DFT results

LaSc<sub>5</sub>Rh<sub>4</sub> (P4/mmm)
functional: r2SCAN
maximum ρλ over the transport axes: 77.5 ×10⁻¹⁶ Ω m²

Ti<sub>4</sub>HgCdN<sub>2</sub> (P-6m2)
functional: r2SCAN
maximum ρλ over the transport axes: 24.8 ×10⁻¹⁶ Ω m²

Ti5RuPd4 (P4/mmm)
functional: r2SCAN
maximum ρλ over the transport axes: 44.3 ×10⁻¹⁶ Ω m²
transport spin polarisation: 4 %

ordered Zr<sub>0.75</sub>Ti<sub>0.25</sub>Zn (P4/mmm)
functional: r2SCAN
maximum ρλ over the transport axes: 81.0 ×10⁻¹⁶ Ω m²

ErAu<sub>3</sub> (Pmmn)
functional: r2SCAN
maximum ρλ over the transport axes: 20.3 ×10⁻¹⁶ Ω m²

Ni<sub>3</sub>Pd<sub>3</sub>Ge<sub>2</sub>Si (P-62m)
functional: r2SCAN
maximum ρλ over the transport axes: 19.8 ×10⁻¹⁶ Ω m²

Hf<sub>2</sub>Pd<sub>3</sub>Au<sub>4</sub> (C2/m)
functional: r2SCAN
maximum ρλ over the transport axes: 28.7 ×10⁻¹⁶ Ω m²

Sr2Pd3Si5 (Ibam)
functional: r2SCAN
maximum ρλ over the transport axes: 29.1 ×10⁻¹⁶ Ω m²

Y2CoP (P21/m)
functional: r2SCAN
maximum ρλ over the transport axes: 98.0 ×10⁻¹⁶ Ω m²

Ca<sub>3</sub>Ga<sub>9</sub>Al<sub>2</sub> (Immm)
functional: r2SCAN
maximum ρλ over the transport axes: 17.6 ×10⁻¹⁶ Ω m²

Cr<sub>3</sub>Ir<sub>5</sub> (I4/mmm)
functional: r2SCAN
maximum ρλ over the transport axes: 23.7 ×10⁻¹⁶ Ω m²

RhGe (P21/c)
functional: r2SCAN
maximum ρλ over the transport axes: 81.7 ×10⁻¹⁶ Ω m²

Ti2V2Pd (I4/mmm)
functional: r2SCAN
maximum ρλ over the transport axes: 23.5 ×10⁻¹⁶ Ω m²

Rh<sub>2</sub>AuSn<sub>4</sub> (R-3m)
functional: r2SCAN
maximum ρλ over the transport axes: 24.4 ×10⁻¹⁶ Ω m²

LaCrFe11 (Imm2)
functional: r2SCAN
maximum ρλ over the transport axes: 24.8 ×10⁻¹⁶ Ω m²
transport spin polarisation: 70 %

Sr<sub>2</sub>MgZn<sub>3</sub>Al<sub>4</sub> (P-4m2)
functional: r2SCAN
maximum ρλ over the transport axes: 18.0 ×10⁻¹⁶ Ω m²